DFT results

PBEsol run on NaMgP (R-3m) finished: calculated direct band gap = 1.562 eV
PBEsol run on Tl3InP2As2 (C2) finished: G_Hill = 24.58 GPa, aggregate Young's modulus Y (VRH) = 63.76 GPa, VRH Poisson's ratio = 0.297, longitudinal wave speed c_L in a polycrystal = 3.506 km s⁻¹, polycrystalline transverse sound velocity = 1.884 km s⁻¹, Debye temperature from elastic constants = 205.8 K
PBEsol run on Y2Co4AlGa3 (Amm2) finished: bulk modulus K = 124 GPa
PBEsol run on Ca2Zn2SiGe (P-6m2) finished: single-crystal elastic constant C33 = 58.97 GPa, single-crystal elastic constant C44 = 41.82 GPa, directionally averaged bare plasma frequency = 1.759 eV, ħω_p,ab = 1.958 eV, Drude plasma energy ħω_p along the c axis = 1.270 eV, ρ_0λ averaged over transport directions = 70.25 10⁻¹⁶ Ω m²
rVV10 run on HfSnSe2Te2 (C2/m) (remark: without LO-TO splitting) finished: highest Γ-point phonon frequency = 180 cm⁻¹
SOGGA run on Pd3Cu2Ge (Cmmm), -3% uniaxial strain along [010] finished: V/N = 13.2 Å^3/atom
r2SCAN run on GaSc2Al2N5 (C2) finished: highest Gamma-point phonon wavenumber of the calculated cell = 685.2 cm⁻¹, enthalpy of mixing ΔH_mix from the I-4 end members GaAl4N5 and GaSc4N5 = 45.56 meV atom⁻¹
PET-OMat-S+D3(BJ) (machine-learned potential) run on LiAlSe2 (I-42d) finished: V/N = 22.5 Å^3/atom